hexagonal LaLuNi6Cu4 in No. 191 was studied in DFT (LDA) (remark: doubtful: it includes the strain energy of another functional's geometry), where its E_mix (ref. LaNi3Cu2 and LuNi3Cu2, both P6/mmm) equals 5.102 meV per atom.